DFT results

According to RPBE, KVH$_{3}$ in Pm$\bar{3}$m, #221 (remark: doubtful: it includes the strain energy of another functional's geometry) has an energy of formation of -0.02 eV/atom.
According to r²SCAN, HfNbV$_{2}$O$_{8}$ in P2, #3 (remark: doubtful: it includes the strain energy of another functional's geometry) has an energy of formation of -3.02 eV/atom.
According to MACE-MPA-0+D3(BJ) (machine-learned potential), Ga3ScO6 in R-3 has an energy of formation of -2.47 eV/atom.
According to r²SCAN, RhIn$_{3}$ in P4$_{2}$/mnm, #136 (remark: doubtful: it includes the strain energy of another functional's geometry) has an energy of formation of -0.36 eV/atom.
Experimentally, CsBr (Pm-3m) has a formation enthalpy of -395 kJ/mol (298 K). At the PBE+D4+SOC level, NaCl-type cesium bromide (remark: doubtful: it includes the strain energy of another functional's geometry) shows an energy of formation of -1.95 eV/atom.
At the GGA-PBE level, H$_{2}$TaNbS$_{6}$ in R3, #146 (remark: doubtful: it includes the strain energy of another functional's geometry) shows an energy of formation of -0.44 eV/atom.
At the PBE+D3(BJ) level, chalcopyrite lithium indium telluride (remark: doubtful: it includes the strain energy of another functional's geometry) shows an energy of formation of -0.67 eV/atom.
According to GGA-PBE, Cu2Mn2AsSb in P21/m has an energy of formation of 0.07 eV/atom.
At the MACE-MPA-0 (machine-learned potential) level, MgZnO$_{2}$ in P4mm, #99 shows an energy of formation of -2.14 eV/atom.
At the r²SCAN level, Y$_{3}$TaO$_{7}$ in Cmme, #67 (remark: doubtful: it includes the strain energy of another functional's geometry) shows an energy of formation of -3.46 eV/atom.
According to PET-OMat-S (machine-learned potential), PbGe$_{7}$ in P3m1, #156 has an energy of formation of 0.11 eV/atom.
At the PET-MAD-S 1.6+D3(BJ) (machine-learned potential) level, MgGeN2 in P3m1 shows an energy of formation of -0.60 eV/atom.
At the PET-OMat-S (machine-learned potential) level, Ga$_{2}$PAs in R3m, #160 shows an energy of formation of -0.37 eV/atom.
At the LAK level, BaSrSnTiO$_{6}$ in Pmmm, #47 (remark: doubtful: it includes the strain energy of another functional's geometry) shows an energy of formation of -3.00 eV/atom.
According to PBE+D3(BJ), Ti$_{2}$Pt$_{2}$SSe$_{7}$ in P3m1, #156 has an energy of formation of -0.75 eV/atom.
At the PET-OMAD-S (machine-learned potential) level, Sc2Y2Al3N7 in Cm shows an energy of formation of -1.51 eV/atom.